DFT-r2SCAN run on In2Ga3PAs4 [Cm] finished: unit cell dimension a = 7.114 Å, b-axis length = 20.49 Å, lattice parameter c = 4.088 Å
DFT-r2SCAN run on BeHg3S4 [I-42m], Bi substituting for Hg (site 1 of 2), 1 in 24 finished: unit cell dimension a = 5.714 Å, lattice parameter c = 11.09 Å, average of the 4 shortest interatomic distances from the doping site = 2.766 Å, relative change in mean atomic volume = 0.965 %
DFT-r2SCAN run on Ra2CdBi2 [C2/c], Li substituting for Cd, 1 in 6 finished: unit cell dimension a = 10.66 Å, b-axis length = 15.05 Å, lattice parameter c = 7.422 Å, average of the 4 shortest interatomic distances from the doping site = 3.015 Å, relative change in mean atomic volume = -0.592 %
DFT-r2SCAN run on AuCu2InSn4 [P-3m1] finished: unit cell dimension a = 4.348 Å, lattice parameter c = 10.77 Å, crystal density = 8.605 g/cm^3, avg. NN distance rNN = 2.708 Å, minimum nearest-neighbour distance = 2.657 Å
DFT-r2SCAN run on zinc-blende ZnSe finished: unit cell dimension a = 5.666 Å [experiment: a = 5.67 Å (cubic)]
DFT-r2SCAN run on Sn₂SiGe₂ [Cm], P incorporated on the Ge sublattice (next to 1 Ge, 1 Si and 2 Sn), 25% P finished: unit cell dimension a = 21.53 Å, b-axis length = 4.406 Å, lattice parameter c = 5.773 Å, average of the 4 shortest interatomic distances from the doping site = 2.474 Å, relative change in mean atomic volume = -1.246 %
DFT-r2SCAN run on Hf2Si [I4/mcm], Ag substituting for Hf, 1 in 16 finished: unit cell dimension a = 6.531 Å, lattice parameter c = 5.191 Å, average of the 15 shortest interatomic distances from the doping site = 3.178 Å, relative change in mean atomic volume = -0.421 %
DFT-r2SCAN run on Ta₃B₂ [P4/mbm] finished: unit cell dimension a = 6.183 Å, lattice parameter c = 3.287 Å, crystal density = 14.92 g/cm^3, avg. NN distance rNN = 2.241 Å, minimum nearest-neighbour distance = 1.896 Å [experiment: a = 6.184 Å (U3Si2 type), density = 14.923 g/cm³ (X-ray density)]
DFT-r2SCAN run on SnSi₇ [I4̄2m] finished: unit cell dimension a = 5.581 Å, lattice parameter c = 11.12 Å
r2SCAN+D3(BJ) run on Pt₅S₄Se₃Te₃ [P1], Cl incorporated on the S sublattice (site 4 of 4), 1 in 8 finished: unit cell dimension a = 3.746 Å, b-axis length = 6.541 Å, lattice parameter c = 13.96 Å, average of the 3 shortest interatomic distances from the doping site = 2.667 Å, relative change in mean atomic volume = 1.506 %
DFT-HSE06 run on RbAgO₂ [Cmcm], Cl incorporated on the O sublattice, 1 in 16 finished: unit cell dimension a = 4.848 Å, b-axis length = 12.48 Å, lattice parameter c = 6.006 Å, average of the 2 shortest interatomic distances from the doping site = 2.446 Å, relative change in mean atomic volume = 4.935 %
DFT-r2SCAN run on thortveitite-type Sc₂Si₂O₇, Br incorporated on the O sublattice (site 3 of 3), 1 in 21 finished: unit cell dimension a = 6.600 Å, b-axis length = 8.642 Å, lattice parameter c = 4.766 Å, average nearest-neighbor distance at the doped site = 2.223 Å, relative change in mean atomic volume = 4.873 %
DFT-r2SCAN run on LaAuGa₂Al₄ [P4/mmm], Hg incorporated on the Au sublattice, 25% Hg finished: unit cell dimension a = 4.408 Å, lattice parameter c = 8.084 Å, average of the 8 shortest interatomic distances from the doping site = 2.684 Å, relative change in mean atomic volume = 1.308 %
DFT-HSE06 run on Sr₂TiO₃F₂ [P4/nmm], vanadium incorporated on the Ti sublattice, 12.5% V finished: unit cell dimension a = 3.773 Å, lattice parameter c = 15.73 Å, average of the 5 shortest interatomic distances from the doping site = 1.889 Å, relative change in mean atomic volume = -0.367 %
DFT-r2SCAN run on Ti₂RuAu [P4/mmm] finished: unit cell dimension a = 3.051 Å, lattice parameter c = 6.760 Å
DFT-r2SCAN run on HfGaAl [P4/nmm], Sn substituting for Ga, 1 in 8 finished: unit cell dimension a = 3.882 Å, lattice parameter c = 7.061 Å, average of the 9 shortest interatomic distances from the doping site = 2.843 Å, relative change in mean atomic volume = 2.362 %